First-principles data

HSE06 on r2SCAN+rVV10 geometries gives h-BN-like bulk Al0.75Sc0.25N (layers kept flat) with 4.17% cation-site Zn and 4.17% anion-site O substitution (zero stress, one Al34Sc12Zn2N46O2 special quasirandom structure (SQS)) (remark: not checked against measurements) a valence band offset relative to the wurtzite phase (anion-aligned) of 0.99 eV and an E_CBM − E_CBM(wurtzite), aligned at the anions of -0.44 eV.

HSE06 on r2SCAN+rVV10 geometries predicts that cation-deficient rocksalt AlN with 18.8% Ge and 6.25% compensating vacancies on the cation sublattice (zero stress, one Al36Ge9N48 special quasirandom structure (SQS)) (remark: not checked against measurements) has a valence band offset relative to the wurtzite phase (anion-aligned) of -0.37 eV and an E_CBM − E_CBM(wurtzite), aligned at the anions of -0.38 eV.